Computed values

* orthorhombic titanium nickel silicide TiNiSi$_{2}$(100) slab in Pmn2$_{1}$, 7.6 Å slab: PBEsol electron work function 4.37 eV